First-principles data

GaAu2Mn (space group Fm-3m), (110) facet, 6.7 Å thick film | WC (remark: doubtful: it includes the strain energy of another functional's geometry) | surface energy 1.15 J/m²
NiYGe2 (space group Cmcm), (001) facet, 6.2 Å thick film | DFT (LDA) (remark: doubtful: it includes the strain energy of another functional's geometry) | surface energy 1.46 J/m²
TaYGe (space group P4/nmm), (100) facet, 6.0 Å thick film | HSEsol+SOC (remark: doubtful: it includes the strain energy of another functional's geometry) | surface energy 2.12 J/m²
In5NAs3Sb (space group R3m), (11-20) surface, 4.2 Å film | r2SCAN+SOC (remark: doubtful: it includes the strain energy of another functional's geometry) | surface energy 0.30 J/m²
AlAuTi (space group I4mm), (100) facet, 8.8 Å thick film | AM05 (remark: doubtful: it includes the strain energy of another functional's geometry) | surface energy 2.03 J/m²
Ra2AsI (space group R-3m), (11-20) facet, 4.9 Å thick film | PET-MAD-S 1.6 (machine-learned potential) | surface energy 0.37 J/m²
HfGa2CdO6 (space group P-3m1), (10-10) facet, 11.9 Å thick film | GAM (remark: doubtful: it includes the strain energy of another functional's geometry) | surface energy 0.14 J/m²
ZnSrLiF6 (space group P312), (11-20) facet, 7.7 Å thick film | DFT-HSE06 (remark: doubtful: it includes the strain energy of another functional's geometry) | surface energy 0.34 J/m²